- Sr3Pt4Ga4 (Immm, #71): DFT (r2SCAN) DOS at E_F with SOC 0.51 per eV per atom